{"compound": "In2Pd7Ba3", "space_group": "C2/m, #12", "method": "DFT-HSE06", "density of states within about 0.4 eV of the Fermi level [states/eV per atom]": 0.358}
{"compound": "OsHfP", "space_group": "P31m, #157", "system": "S atom occupying a P lattice site (next to 6 Hf and 3 Os), on 1 of 9 sublattice sites", "method": "SCAN", "remark": "doubtful: it includes the strain energy of another functional's geometry", "substitution energy [eV]": 1.25}
{"compound": "Ta2AlTiC4", "space_group": "P2/m, #10", "system": "neutral Ta-site vacancy (site 2 of 2), 32-atom supercell, referenced to the pure elements", "method": "DFT-HSE06", "remark": "doubtful: it includes the strain energy of another functional's geometry", "formation energy [eV]": 7.82}
{"compound": "ordered Ag2Te0.5Se1.5S", "space_group": "Cm, #8", "method": "DFT-r2SCAN", "density [g/cm³]": 5.847, "mean distance to the nearest neighbour [Å]": 2.438, "lattice constant a [Å]": 16.65, "lattice constant b [Å]": 4.212, "lattice constant c [Å]": 6.971, "β of the conventional cell [°]": 92.22}